DFT results

1. Cl-terminated Si(100)-(2×1) (one Cl per dimer atom), F atom (in F5Ta; bonded to Ta; F-Ta 1.87 Å; one of 3 alike) of reacted TaF5 (turned into ClF5Ta (with Cl from the slab, on Si)), coverage 0.85 per nm²: r2SCAN+rVV10 (remark: other products may be lower) z coordinate relative to the highest non-hydrogen atom of the slab without adsorbate 1.5 angstrom
2. dried amorphous SiO2, with strained, exposed Si and 1.4 free OH per nm², Cl atom (bonded to Hf, and to Si of the surface; Cl-Hf 2.65 Å, Cl-surface Si 2.21 Å) of intact adsorbed HfCp2Cl2, coverage 0.69 per nm²: r2SCAN+rVV10 (remark: one small patch, and a learned potential made the glass; the surface is metastable, as it has a lower form) z coordinate relative to the highest non-hydrogen atom of the slab without adsorbate 0.6 angstrom
3. pristine β-Ga₂O₃(010), Mo atom (bonded to 2 O and 2 Cl, and to 2 O of the surface) of intact adsorbed MoO2Cl2, coverage 0.73 per nm²: r2SCAN+rVV10 (remark: the surface is metastable, as it has a lower form; at best metastable, as a reacted form is lower) z coordinate relative to the highest non-hydrogen atom of the slab without adsorbate 1.5 angstrom